Simulation summary

crystal; symmetry; case; functional; remark; result
niobium vanadium oxide NbVO₅; Pmn2₁; -; rVV10; -; mean electron effective mass 1.55 electron masses
TaPt2Ni; Pmmn; (100) surface, 4.4 Å film; DFT-HSE06; doubtful: it includes the strain energy of another functional's geometry; surface energy 2.2 J/m²